Calculated properties

Within transition-state theory on HSE06-D3(BJ)//r2SCAN+rVV10, the reaction [CHO2]* + HfCp(NMe2)3 → NMe2* + [CHO2]Hf(C5H5)(NMe2)2* (HfCp(NMe2)3 = (cyclopentadienyl)tris(dimethylamido)hafnium) at a full inhibitor layer of HCOOH (bound by HCOOH + OH* → CHO2* + H2O; 6.7 per nm²), less one molecule per cell, on amorphous HfO2 film surface with an areal OH density of 6.7/nm² (1.19 nm² supercell, gas pressure 10 Pa) (remark: not checked against measurements; from a constrained structure, not a true saddle; one patch of a glass that a learned potential made; the product can fall back, so it assumes a further step that takes 1 s; the top may be a constrained point on the way into the layer; with estimated vibrations) is found to have a log10(net TOF / s⁻¹) at 150 °C, without competing reactions of -5.3, a log10(net TOF / s⁻¹) at 250 °C, without competing reactions of -8.2 and a log10(net TOF / s⁻¹) at 350 °C, without competing reactions of -10.1.
The reaction [C6H6N]H* + HfCl4 → [C6H6N]HfCl3* + HCl at a full inhibitor layer of aniline (bound by aniline → aniline*; 1.8 per nm²) on bare Pt(111) (1.67 nm² cell, gas at 10 Pa) was studied in transition-state theory on r2SCAN+rVV10 (remark: not checked against measurements; no saddle was found; the products lie above the transition state; with estimated vibrations), where its log10(net TOF / s⁻¹) at 150 °C, without competing reactions equals -9.4, its log10(net TOF / s⁻¹) at 250 °C, without competing reactions equals -5.5 and its log10(net TOF / s⁻¹) at 350 °C, without competing reactions equals -4.3.
Within transition-state theory on r2SCAN+rVV10, the reaction Ru(EtCp)2 → Ru(EtCp)* + EtCp* (Ru(EtCp)2 = bis(ethylcyclopentadienyl)ruthenium) at a full inhibitor layer of butanethiol (bound by BuSH → C4H9* + S* + ½ H2; 2.7 per nm²) on bare W(110) (1.48 nm² cell, gas at 10 Pa) (remark: not checked against measurements; a structure isn't fully relaxed; from a constrained structure, not a true saddle; the final products' energy is unknown; the inhibitors move aside, over an unknown barrier; with estimated vibrations) is found to have a log10(net TOF / s⁻¹) at 150 °C, without competing reactions of -41.4, a log10(net TOF / s⁻¹) at 250 °C, without competing reactions of -33.8 and a log10(net TOF / s⁻¹) at 350 °C, without competing reactions of -28.6.
Within transition-state theory on r2SCAN+rVV10, the reaction [C11H19O2]* + Ru(tmm)(CO)3 → [C11H19O2]Ru(tmm)(CO)2* + CO (Ru(tmm)(CO)3 = tricarbonyl(trimethylenemethane)ruthenium) at a full inhibitor layer of 2,2,6,6-tetramethyl-3,5-heptanedione (enol) (bound by Hthd → C11H19O2* + ½ H2; 1.9 per nm²) on bare Ru(0001) surface (1.57 nm² supercell, gas pressure 10 Pa) (remark: not checked against measurements; an unconfirmed saddle; with estimated vibrations) is found to have a log10(net TOF / s⁻¹) at 150 °C, without competing reactions of -21.2, a log10(net TOF / s⁻¹) at 250 °C, without competing reactions of -17.3 and a log10(net TOF / s⁻¹) at 350 °C, without competing reactions of -14.7.